1. reaction Zn(iPr-amd)(C2H5)* → Zn(C2H5)* + iPr-amd* on Cu(111), iPr-amd: N,N'-diisopropylacetamidinate: harmonic transition-state theory on RPBE//rev-vdW-DF2 lg(k$_{rev}$/s⁻¹) at 300 °C, site-normalised, unit coverages 6.7, log10 of the reactive sticking probability at 300 °C -15.7
2. wurtzite AlN (P63mc), interstitial P: HSE06 hybrid DFT (remark: a lower state may be missing; this method missed its lab check) max. stable charge state q 5 e, lowest value of q among the stable charge states -1 e
3. F on Se's site beside a vacancy of Se across the layer in free-standing monolayer 2H-WSe$_2$: r²SCAN+rVV10 (remark: not checked against measurements) E$_{bind}$ (positive if bound) for neutral defects 0.34 eV
4. conversion of the ring species cyclo[C(CHCH$_2$)CHCHCHCHCH]* to cyclo[C(CHCH)CHCHCHCHCH]* with release of H* onto Ru(10$\bar{1}$5): rev-vdW-DF2 C-H bond length in the transition state (breaking bond) 1.64 Å, transition-state imaginary-mode wavenumber with immobile slab atoms, sign dropped 862 1/cm, Bader charge on the adsorbate in the transition state (net) -0.79 e, E$_{ZPE}$(TS) − E$_{ZPE}$(IS) -0.18 eV